A tin vacancy in rutile SnO2 (P4_2/mnm) (charge -2, spin 1, about Ci symmetry, nucleus: Sn with 6 O at 2.06 to 2.08 Å, 3.57 Å from the atom with the most spin, mean of 2 alike) was studied in HSE06 (remark: this charge is never the stable one; the isotropic part lacks core polarization), where its Fermi contact term of the ¹¹⁹Sn hyperfine interaction equals 11.5 MHz and its anisotropic ¹¹⁹Sn hyperfine coupling constant b (A∥ = a + 2b) equals -0.42 MHz.